Compound & Space group & Method & Result \\
\hline
MnAl₂O₄ spinel & - & r2SCAN+U & Pugh's ductility index (B/G) 2.36; v_l 8.66 km/s; transverse sound velocity 4.50 km/s; average speed of sound 5.04 km/s; Θ_D 699 K; minimum lattice thermal conductivity 2.1 W/(m·K) \\
Au2GaGe & R3m & DFT-r2SCAN & ρλ along the worst axis 9.92 ×10⁻¹⁶ Ω m² \\
Co₂MnGa & P4/mmm, tetragonal & DFT-r2SCAN & reflectance at a wavelength of 450 nm 55 %; reflectance at a wavelength of 550 nm 46 %; reflectance at a wavelength of 633 nm 48 %; reflectance at a wavelength of 650 nm 48 % \\
La₂CoPdO₆ & P2₁/c, monoclinic & r2SCAN+U & ΔE_f -2.44 eV/atom \\
VCu₅Au₆ & Immm, orthorhombic & DFT-r2SCAN & cell volume per atom 14.9 A^3/atom \\
C₁₀H₁₃BiCl₂O₂ & P1̄, triclinic & DFT-HSE06 & theoretical bandgap 4.37 eV \\
Au(AsF₆)₂ & P1̄, triclinic & r2SCAN+rVV10 & net magnetization 0.00 μB per atom \\
Y₂P₄O₁₃ & C222₁, orthorhombic & r2SCAN shifted to the HSE06 gap & zero-frequency electronic refractive index 1.60; clamped-ion dielectric permittivity ε(∞) 2.57; RI at 589 nm 1.61; long-wavelength refractive-index anisotropy 0.034; birefringence at a wavelength of 589 nm 0.035; constringence 74 \\